Simulation summary

TmTcN2 (103) surface in Pnma by DFT (r2SCAN) -> CH4 adsorption energy ΔE_ads in the molecular state from r2SCAN -0.24 eV
pyrite-type Ir3Te8 (10-11) surface in R-3 by DFT (r2SCAN) -> CH4 adsorption energy ΔE_ads in the molecular state from r2SCAN -0.07 eV
Ta7V12WS38 (0001) surface in P3 by DFT (r2SCAN) -> CH4 adsorption energy ΔE_ads in the molecular state from r2SCAN -0.35 eV
Sr2Ge (10-10) surface in P-62m by DFT (r2SCAN) -> CH4 adsorption energy ΔE_ads in the molecular state from r2SCAN -0.12 eV